pair of neutral Si and Te atoms in vacuum, lowest state found, head-on (180° c.m. scattering), c.m. energies by scalar-relativistic MP2 (remark: not checked against measurements) → apsis of the collision at 1000 eV 0.558 angstrom, apsis of the collision at 3000 eV 0.3752 angstrom
amorphous InGaZnO₄, O atom (neighbours Zn at 1.91 Å (which has 4 O), In at 2.05 Å (5 O), In at 2.07 Å (6 O), Zn at 2.44 Å (4 O); 2.58 Å from the defect) at an O vacancy holding two H (charge 0; as two H on metals; the missing O was bonded to 2 In, 1 Ga and 1 Zn; nearest metals Ga at 2.1 Å, In at 2.2 Å, Zn at 2.3 Å, In at 2.5 Å and Zn at 3.2 Å) by LAK on r2SCAN geometries (remark: such values missed their lab check; a learned potential made the glass) → C_Q(¹⁷O) 4.33 MHz, quadrupolar asymmetry parameter η_Q 0.63
pristine Mo(110), Cl atom (bonded to B, and to Mo of the surface; one of 3 alike) of intact adsorbed BCl3, surface concentration Γ = 0.89 nm⁻² by RPBE ΔSCF on r2SCAN+rVV10 geometries (remark: its lab check passed, but had no case like this; at best metastable, as a reacted form is lower) → chlorine 2p3/2 electron binding energy below the Fermi level after calibration against a single experimental peak 199.74 eV
LaAuSn [P6₃mc], geometry optimized at the r²SCAN level by PBEsol + Boltzmann transport with a constant relaxation time (remark: the same calculation in r2SCAN missed its lab check on Hall coefficients for a constant mean free path; its Fermi surface is small, so slight doping could change this greatly) → ordinary R_H at 295 K (H ∥ a, low-field limit, negative if electron-like) 229 ×10⁻¹⁰ m³/C, normal Hall coefficient at 295 K in a weak magnetic field parallel to c (negative for n-type conduction) 383 ×10⁻¹⁰ m³/C, orientation-averaged normal Hall coefficient at 295 K (low field, negative for n-type conduction) 280 ×10⁻¹⁰ m³/C
a free-standing (100) film of 4 cation layers cut from polar orthorhombic (Pca21) HfO2, polar axis c, in-plane lattice relaxed, with areas as cut, bare by r2SCAN+rVV10 (remark: not checked against measurements; the film left that phase as it relaxed, and what it became depends on the search) → mean interplanar spacing of cation planes 1 and 2 over both film surfaces, indexed from each surface inwards 2.434 angstrom, mean interplanar spacing of cation planes 2 and 3 over both film surfaces, indexed from each surface inwards 2.749 angstrom
reaction Ru(Me-amd)* + H* → Ru* + HMe-amd* on Ru(0001), HMe-amd: N,N'-dimethylacetamidine, Me-amd: N,N'-dimethylacetamidinate by harmonic transition-state theory on rev-vdW-DF2 (remark: this method missed its lab check on barriers; the saddle is only one stage's, and another may be higher; DFT didn't follow the whole path) → log10(k_f/s⁻¹) at 200 °C, per site at unit coverages -1.7, log10(k_f/s⁻¹) at 300 °C, per site at unit coverages 0.9, log10(k_f/s⁻¹) at 400 °C, per site at unit coverages 2.7, log10 k_b (s⁻¹ per site, unit coverages) at 300 °C 3.6
gas-phase dissociative ionization e⁻ + BCl3(NHMe2) → BCl2(NHMe2) + Cl⁺ + 2 e⁻ by CCSD(T)//ωB97X-D3(BJ) (remark: not checked against measurements) → 0 K thermochemical threshold energy 17.87 eV
I substituting for S in free-standing monolayer 2H-WS₂ by HSE06 (remark: the spin is unsure; such sites, shapes and spins missed their lab check) → total magnetic moment (spin only) in charge state -1 2 μ_B
Si(100)-(2×1), with one H on each dimer atom, reaction HfCp2Cl2 → Hf(C5H5)2Cl* + Cl* (opening one of the surface's Si-Si bonds; HfCp2Cl2 = dichlorobis(cyclopentadienyl)hafnium), 1.18 nm² cell, gas at 10 Pa by transition-state theory on optB88-vdW//r2SCAN+rVV10 (remark: r2SCAN+rVV10 missed its lab check on sticking probabilities; a lower path may exist; the saddle may be that of another motion; with estimated vibrations) → log10 of the rate constant from the adsorbed state in s⁻¹ at 250 °C -8.3
(001)-oriented ferroelectric BaTiO₃ film (P4mm) sandwiched between short-circuited VN(001) electrodes, 17 cation planes thick, ending in TiO2, rock-salt VN strained to fit the film, abrupt single-domain model by PBEsol with a finer k-mesh on r2SCAN+rVV10 geometries (remark: the same calculation in r2SCAN+rVV10 missed its lab check; carriers spilled into the film in r2SCAN+rVV10, so barriers and fields reflect a pinned band edge, not the interface; includes any change in the interface's bonding) → change in electron Schottky barrier height on polarization reversal (P away from minus toward the electrode) 0.11 eV
bixbyite In2O3 [Ia-3], Al on In's site next to C on O's site, charge +4, C1 symmetry, local vibrational mode: the 3rd highest of 7 found about its light atoms by HSE06 at r2SCAN's lattice (remark: its lab check passed, but had no case like this; further local modes may be missing) → harmonic vibrational frequency 828 cm^-1
Ir [Fm3̄m], substitutional P (P_Ir) by PBEsol + defect scattering theory (remark: spin-orbit coupling would change it) → specific residual resistivity (dilute limit) 4.82 μΩ cm per at.%
substitutional C at the Co site 3.8 Å below the Co/Si-terminated CoSi₂(110) surface by r2SCAN+rVV10 on rescaled rev-vdW-DF2 geometries (remark: the same calculation in rev-vdW-DF2 missed its lab check on pure metals) → substitutional defect formation energy E_f (μ_C from gas-phase CH₄ minus 2 H₂, μ_Co from the ferromagnetic elemental solid) 4.27 eV
Si₀.₅Ge₀.₅(100)-(2×1) slab with every dimer atom bonded to a single F, etch step (*Si)2GeF2 + HF(g) → (*Si)GeF3 + *SiH (HF breaking the Ge-Si back bond; once the site has reacted with 1 F2), one Ge at the site coordinated before the step to F at 1.72 and 1.77 Å and Si at 2.39 and 2.40 Å, 1.22 nm² simulation cell by transition-state theory on ωB97M-V//r2SCAN+rVV10 with a CCSD(T) cluster correction (remark: r2SCAN+rVV10 missed its lab check on barriers; one random arrangement of the alloy) → log10 of the rate per vacant site in s⁻¹ for barrier crossing from the gas phase, 1 Torr and 25 °C -26.6, log10 of the rate per vacant site in s⁻¹ for barrier crossing from the gas phase, 1 Torr and 250 °C -14.0, log10 of the rate per vacant site in s⁻¹ for barrier crossing from the gas phase, 1 Torr and 600 °C -7.1, log10 of the unimolecular rate constant in s⁻¹ at 25 °C, adsorbed state to transition state -24.4, log10 of the unimolecular rate constant in s⁻¹ at 250 °C, adsorbed state to transition state -8.5, log10 of the unimolecular rate constant in s⁻¹ at 600 °C, adsorbed state to transition state 0.0
methylated amorphous SiO₂ with 2.8 × 10¹⁴ Si-CH₃/cm² and 1.4 × 10¹⁴ OH/cm² (SiOCH model), reaction Co(CO)3(NO) → Co(CO)2(NO)* + CO, 1.45 nm² surface unit cell by optB88-vdW//r2SCAN+rVV10 (remark: r2SCAN+rVV10 missed its lab check on barriers; one patch of a glass that a learned potential made; the slab may have a lower form) → activation energy E_a referenced to the adsorbed state 1.43 eV, apparent activation energy relative to the separated reactants 0.80 eV
sinoite (Si₂ON₂), W interstitial (Wᵢ) by DD-RSH-CAM (remark: a lower state may be missing; spin-orbit coupling matters here, and is left out; less sure for a partly filled d or f shell; a charge may not be stable; the carriers may be the host's own; the host's gap may be too wide; this method missed its lab check) → (+4/+3) level relative to the valence band maximum 0.16 eV, (+4/+3) level's depth below the conduction band minimum 7.95 eV
RuSi [Pm3̄m], isolated 0.62 nm thick (110) slab, thickness of 3 atomic planes by RPBE on rescaled r2SCAN geometries → electronic density of states at the Fermi energy, N(E_F) 0.513 states/(eV atom)
pair of neutral C and Pd atoms in vacuum, lowest-energy state found, ratio of the interatomic potential to the unscreened nuclear repulsion by scalar-relativistic r2SCAN (remark: not checked against measurements) → ratio of the interatomic potential to the unscreened nuclear Coulomb repulsion at 1 Å 0.00731, ratio of the interatomic potential to the unscreened nuclear Coulomb repulsion at 1.1 Å 0.00409, ratio of the interatomic potential to the unscreened nuclear Coulomb repulsion at 1.2 Å 0.00194, ratio of the interatomic potential to the unscreened nuclear Coulomb repulsion at 1.3 Å 0.000489, ratio of the interatomic potential to the unscreened nuclear Coulomb repulsion at 1.4 Å -0.000474, ratio of the interatomic potential to the unscreened nuclear Coulomb repulsion at 1.5 Å -0.00109
pristine Rh(111), surface Rh atom (bonded to 9 Rh, and to C and W of the adsorbate; level with the adsorbate-free surface's top heavy atom; one of 3 alike) beside the adsorbed product of the step W(CO)5* → W(CO)4* + CO* (earlier: W(CO)6 dissociates at its bond to CO), surface concentration Γ = 1.01 nm⁻² by RPBE ΔSCF on r2SCAN+rVV10 geometries (remark: its lab check passed, but had no case like this; the product may have lower forms) → rhodium 3d5/2 electron binding energy below the Fermi level after calibration against a single experimental peak 307.19 eV, ΔE_B(Rh 3d5/2) relative to the substrate line -0.03 eV
gas-phase reaction SiH3(NiPr2) + NH3 → SiH3(NH2) + HNiPr2 by ωB97M-V//PBE0-D3(BJ) (remark: not checked against measurements; the barrier from the reactants' complex may be much higher) → enthalpy of activation, ΔH‡, at T = 298 K for a single step, with separated reactants as the zero of enthalpy 116.8 kJ/mol, one-step Gibbs free energy barrier at 298 K and 1 bar relative to the separated reactants 168 kJ/mol, one-step Gibbs free energy barrier at 500 K and 1 bar relative to the separated reactants 202 kJ/mol, one-step Gibbs free energy barrier at 700 K and 1 bar relative to the separated reactants 236 kJ/mol
reaction 2 Ru(dmbd)(CO)3(g) + 3 SiH4(g) → Ru2Si3(s) + 4 CH3CCH(g) + 6 CO(g) + 8 H2(g), dmbd: 2,3-dimethylbutadiene by ωB97M(2) with measured sublimation enthalpies and rev-vdW-DF2's formation energy of the solid (remark: the same calculation in ωB97M-V missed its lab check) → reaction enthalpy at 298 K 7.93 eV
ZrCp(NMe2)3 adsorbed on bare RuAl(110), 1.00 intact molecules per nm² by rev-vdW-DF2 (remark: the same calculation in r2SCAN+rVV10 missed its lab check) → adsorption energy, defined as E(adsorbate/surface) − E(surface) − E(free adsorbate) -2.60 eV
a-InGaZnO (In:Ga:Zn = 2:2:1), O atom (bonded to 1 In and 2 Ga; 3.27 Å from the defect) at interstitial H (charge -1; as H on metal; nearest metals Ga at 1.6 Å, In at 1.9 Å, Ga at 2.7 Å, Zn at 3.1 Å and Ga at 3.2 Å) by r2SCAN (remark: such values missed their lab check; a learned potential made the glass; usually not the lowest form at this charge; the sign means little, as η is near 1) → C_Q(¹⁷O) 4.55 MHz, quadrupolar asymmetry parameter η_Q 0.96
SrAg [Pnma], r2SCAN structure, axes b < c < a by PBEsol → resistivity–mean free path product for transport along a, constant-λ approximation 20.6 ×10⁻¹⁶ Ω m², ρλ along the b axis at constant λ 17.6 ×10⁻¹⁶ Ω m², resistivity–mean free path product for transport along c, constant-λ approximation 30.8 ×10⁻¹⁶ Ω m², ratio λ/⟨σ⟩ of mean free path to direction-averaged conductivity (constant λ) 21.8 ×10⁻¹⁶ Ω m²
rutile TiO2 [P42/mnm], vacancy of Ti, charge -1, spin 1/2, about C1 symmetry, nucleus: Ti with 6 O at 1.80 to 2.37 Å, 3.23 Å from the atom with the most spin by PBEsol on HSE06 geometries (remark: this charge is never the stable one; the state is in doubt) → isotropic hyperfine parameter a for ⁴⁷Ti 0.39 MHz, ⁴⁷Ti anisotropic hyperfine coupling b (A∥ = a + 2b) -0.42 MHz, ⁴⁷Ti quadrupolar coupling constant 26.6 MHz, net unpaired spin inside the atomic Voronoi polyhedron 0.000 electrons
In-doped wurtzite GaN with In on 16.7% of cation sites, (0001) film, +1% biaxial strain, one Ga₄₀In₈N₄₈ SQS, single-domain by LDA (remark: the same calculation in r2SCAN+rVV10 missed its lab check) → effective d33 of a film clamped by its substrate, along the film normal 2.94 pm/V
4H-SiC, complex formed by a vacancy on the C sublattice and a vacancy on the Si sublattice (V_C–V_Si), at the h site of Si and the k site of C, spin moment 1 μB in charge state +1 and 2 μB in charge state 0 by HSE06 (remark: the spin is unsure; may be a broken-symmetry spin state; such energies were too low in their lab check) → vertical optical emission energy, conduction band to defect, charge +1 before capture 1.84 eV, vertical optical ionization energy, electron to the conduction band, initial charge state 0 2.37 eV, classical (Franck-Condon) emission energy for radiative hole capture at charge 0 0.77 eV, Franck-Condon photoionization energy for hole release from charge +1 1.30 eV
a-InGaZnO (In:Ga:Zn = 1:1:4), O atom (bonded to 1 In, 1 Ga and 1 Zn; 2.56 Å from the defect) at an O vacancy holding two H (charge 0; as two H on metals; the missing O was bonded to 1 In and 3 Zn; nearest metals Zn at 1.9 Å, Zn at 2.1 Å, Zn at 2.3 Å, In at 2.6 Å and Zn at 3.1 Å) by r2SCAN (remark: such values missed their lab check; a learned potential made the glass) → C_Q(¹⁷O) 2.62 MHz, quadrupolar asymmetry parameter η_Q 0.30
H-passivated Ge(110), reaction SiH2(g) + H* → SiH3* (insertion in a surface bond) at a surface Ge atom, surface cell area 1.36 nm² by r2SCAN+rVV10 (remark: not checked against measurements; a structure isn't fully relaxed) → product energy referenced to the separated reactants -3.04 eV
gas-phase reaction BH2(vinyl) → BH3 + C2H2 by ωB97M(2)//ωB97M-V (remark: not checked against measurements; the saddle lies below the separated products) → ΔH‡_298K for a single step 175.4 kJ/mol
the gas-phase dissociative electron attachment e⁻ + InF2I → InF2 + I⁻ by PBE0-D3(BJ)//ωB97X-D3(BJ) (remark: not checked against measurements) → 0 K thermochemical threshold energy -0.40 eV
gaseous Se(iPr)Cl, name: chloro(isopropyl)selenium by PBE0-D3(BJ)//ωB97X-D3(BJ) (remark: not checked against measurements) → ionization energy without geometry relaxation 8.49 eV, adiabatic IP 8.38 eV, EA_vert 0.16 eV, EA_ad 1.46 eV, VDE (anion) 2.87 eV